tetragonal polymorph of ZrO₂ (P42/nmc) with 6.25% of its cation sites taken by La and 6.25% by Ta, clamped to the polar phase's (001) plane at -2% biaxial strain, in its own lowest orientation, one quasi-random Zr28La2Ta2O64 cell; HSE06 on r2SCAN+rVV10 geometries (remark: not checked against measurements); calculated band gap (counting any defect levels) 5.4 eV
the gas-phase dissociative electron attachment e⁻ + Ta(NtBu)(NH2) → Ta(NtBu) + NH2⁻; B2GP-PLYP-D3(BJ)//ωB97X-D3(BJ) (remark: not checked against measurements; spin-contaminated); thermochemical threshold energy at 0 K 3.38 eV
clean (111) surface of copper, tetrakis(dimethylamido)hafnium adsorbed on a full inhibitor layer of benzenethiol (bound by PhSH → C6H5S* + ½ H2; 5.4 per nm²), 1.48 nm² cell; rev-vdW-DF2//r2SCAN+rVV10 (remark: not checked against measurements); molecular adsorption energy (negative if bound) -0.60 eV
Zr-doped rutile TiO₂ (1 Zr replacing Ti in 8 formula units), (110) film clamped to the lattice of MoO2, space group Cm, the ideal rutile cell's axes a ≤ b; PBEsol on r2SCAN+rVV10 geometries (remark: this method missed its lab check; for one orientation of the dopants); optical permittivity along a 6.17; optical permittivity along b 6.17; optical permittivity along c 7.71
Si₃Ge:Al (P-4m2, [Al] = 7.5×10²⁰ cm⁻³, 6.25% of Ge sites), ordered alloy, periodic array of neutral dopants, at the undoped r2SCAN lattice, no spin-orbit coupling; LAK on r2SCAN geometries (remark: not checked against measurements); band velocity relative to the undoped band's (corrected for the array's band folding, at the Fermi surface) 0.98; spectral weight kept by the unfolded band (at the Fermi surface) 91 %; share of the band on Al (at the Fermi surface) 3.4 %; share of the band on the replaced atom before doping (at the Fermi surface) 2.1 %
diamond-cubic Ge [Fd-3m], Be migration by the interstitial mechanism, path: the lowest for long-range travel, charge +2; PBEsol; migration barrier 0.05 eV
gaseous InMe3(NMe3)⁺, doublet, cation of: trimethyl(trimethylamine)indium; ωB97X-D3(BJ); highest Hirshfeld spin population on one methyl ligand 0.80; Hirshfeld spin population on the trimethylamine ligand 0.01
amorphous HfO₂ film surface with an areal OH density of 6.7/nm², reaction O-H* + Hf(NMe2)4 → O-Hf(NMe2)3* + HNMe2 (Hf(NMe2)4 = tetrakis(dimethylamido)hafnium) at a full inhibitor layer of acetylacetone (enol) (bound by Hacac + OH* → C5H7O2* + H2O; 3.3 per nm²), less one molecule per cell,, 1.19 nm² cell; optB88-vdW//r2SCAN+rVV10 (remark: not checked against measurements; a surface atom is drawn up, over an unknown barrier; one patch of a glass that a learned potential made); reaction energy (from the separated reactants to the adsorbed products) -0.73 eV; reaction energy (from the separated reactants to the separated products) -0.13 eV
alpha-cristobalite SiO₂ (101) surface, single silanol coverage 4.9 /nm², reaction O-Zr(NMe2)3* + H → O-Zr(NMe2)2* + HNMe2 (ligand's removal by a hydrogen atom; following O-H* + Zr(NMe2)4 → O-Zr(NMe2)3* + HNMe2; the grafted Zr is bonded to one O and one OH of the surface), 1.63 nm² cell; r2SCAN+rVV10; Bader charge of the reacting Zr atom at the transition state 2.38 e; Bader charge of the reacting N atom at the transition state -1.04 e; Bader charge of the reacting H atom at the transition state -0.18 e
PdY [Cmcm], averaged over orientations, single crystal with fully diffuse surfaces; RPBE + a Boltzmann size-effect model (remark: not checked against measurements; its bulk resistivity comes from a calculation that missed its lab check); square-wire resistivity at 295 K (5 nm wide) 48.1 μΩ cm; square-wire resistivity at 295 K (10 nm wide) 32.0 μΩ cm; square-wire resistivity at 295 K (20 nm wide) 23.9 μΩ cm; square-wire resistivity at 295 K (50 nm wide) 19.3 μΩ cm
Ti2AlN [P63/mmc], Ru migration by the vacancy mechanism, on Al's site, paired with a vacancy of Al; PBEsol on r2SCAN geometries (remark: not checked against measurements); solute-vacancy binding energy (positive if they attract) -0.01 eV
gas-phase reaction Te(OiPr)2 + NH3 → Te(NH2)(OiPr) + iPrOH; transition-state theory on CCSD(T)//PBE0-D3(BJ) (remark: not checked against measurements; the barrier from the reactants' complex may be much higher); log10 of the rate per molecule in s⁻¹ under 100 Pa of the co-reactant (200 °C) -7.2; log10 of the rate per molecule in s⁻¹ under 100 Pa of the co-reactant (300 °C) -5.6; log10 of the rate per molecule in s⁻¹ under 100 Pa of the co-reactant (400 °C) -4.4
extra Cu in BPSG doped at 3 B and 2 P per 14 Si, charge +2, Fermi level at mid-gap, mean over cells' lowest sites; DD-PBE0 on r2SCAN geometries (remark: not checked against measurements; the glass is a bond-switching model); solution energy (against a free Cu atom) -1.30 eV
a free-standing (001) film of 4 cation layers cut from monoclinic (P21/c) Hf0.5Zr0.5O2, Hf and Zr in alternate planes, with 2 × (O replaced by 2 F) on each face per 27 Å² cell; r2SCAN+rVV10 (remark: not checked against measurements); effective coordination number in cation layer 1 (counted from the face with the higher vacuum level) 6.5; effective coordination number in cation layer 2 (counted from the face with the higher vacuum level) 6.8; effective coordination number in cation layer 3 (counted from the face with the higher vacuum level) 6.8; effective coordination number in cation layer 4 (counted from the face with the higher vacuum level) 6.5
Sc substituting for Al at the coincidence interface of Al3Sc(111) with Si-terminated 3C-SiC(111), one antisite atom per 1.16 nm², matched at 4:13 surface cells, rotated by 13.9°, SiC strained by 4.1% and 4.1%; PBEsol (remark: not checked against measurements; an idealized interface, with no sites tried inside the SiC); segregation energy from a substitutional site in bulk Al3Sc (negative if bound) (most stable site) -1.77 eV
Al₀.₇₅Sc₀.₂₅N in the flat-layer P6_3/mmc-type hexagonal structure (planarity imposed), 8.33% of cation sites occupied by La, clamped to the wurtzite phase's (0001) plane at -1% biaxial strain, one quasi-random Al32Sc12La4N48 cell; r²SCAN (remark: not checked against measurements); energy relative to the wurtzite film 409.3 meV per formula unit
clean (110) surface of tungsten, SiH3(NSi2H6) adsorbed on a full inhibitor layer of (dimethylamino)trimethylsilane (bound by SiMe3(NMe2) → SiC5H14N* + ½ H2; 2.0 per nm²), 1.48 nm² cell; optB88-vdW//r2SCAN+rVV10 (remark: not checked against measurements; the inhibitors move aside, over an unknown barrier); molecular adsorption energy (negative if bound) -2.39 eV
the reaction cyclo[C(CHCH)CHCHCHCHCH]* → cyclo[C(CHC)CHCHCHCHCH]* + H* on Ru(10-15); r2SCAN+rVV10//rev-vdW-DF2 (remark: not checked against measurements); reaction energy (each species adsorbed separately) -0.52 eV
an isolated pair of neutral N and Nb atoms, lowest electronic state found, head-on collision, by centre-of-mass energy; scalar-relativistic ωB97M-V (remark: not checked against measurements); distance of closest approach (at 1000 eV) 0.4176 Å; distance of closest approach (at 3000 eV) 0.2702 Å
neutral loss of NH₃ on electron ionization of gaseous SnF₄(NH₃) (products: SnF₄⁺ + NH₃ + 2 e⁻); PBE0-D3(BJ)//ωB97X-D3(BJ) (remark: not checked against measurements); thermochemical threshold energy at 0 K 15.02 eV
beta-Si3N4 [P63/m], O on N's site next to P on Si's site, charge +1, spin 1/2, on the N site with 3 Si at a mean 1.73 Å, about Cs symmetry, nucleus: N with 1 P at 1.66 Å and 2 Si at 1.78 to 1.79 Å, 1.66 Å from the atom with the most spin, mean of 2 alike; PBEsol on HSE06 geometries (remark: this charge is never the stable one); isotropic ¹⁴N hyperfine coupling a 16.6 MHz; axial ¹⁴N hyperfine coupling b (A∥ = a + 2b) 5.19 MHz; quadrupole coupling eQVzz/h of ¹⁴N -2.51 MHz; net spin on the atom (in its Voronoi cell) 0.098 electrons
GaEt3 adsorbed on bare Si0.5Ge0.5(100), with buckled dimers (p(2×2)), coverage 0.82 per nm², intact; RPBE-D3//r2SCAN+rVV10 (remark: the same calculation in r2SCAN+rVV10 missed its lab check; one random arrangement of the alloy; at best metastable, as a reacted form is lower in r2SCAN+rVV10); adsorption energy (negative if bound) -0.88 eV
the reaction Mo((CH3)3CNH)((CH3)3CN)(NH2)* → Mo((CH3)3CNH2)((CH3)3CN)(NH)* on Mo/N-terminated β-Mo2N(001); harmonic transition-state theory on optB88-vdW//rev-vdW-DF2 (remark: the same calculation in rev-vdW-DF2 missed its lab check on barriers); log10 of the backward rate constant in s⁻¹ (300 °C) 7.1
amorphous Al₂O₃ film surface with an areal OH density of 7.2/nm², reaction O-[C4H12NSi]* + MoO2Cl2 → O-MoOCl2(O[C4H12NSi])* at a full inhibitor layer of bis(dimethylamino)dimethylsilane (bound by SiMe2(NMe2)2 + H* → SiC4H12N* + C2H7N; 1.8 per nm²), less one molecule per cell,, 1.11 nm² cell, gas at 10 Pa; transition-state theory on HSE06-D3(BJ)//r2SCAN+rVV10 (remark: not checked against measurements; an unconfirmed saddle; one patch of a glass that a learned potential made; other bonds change too; the slab has a lower form; with estimated vibrations); log10 of the rate constant of the reaction from the adsorbed state in s⁻¹ (400 °C) 3.1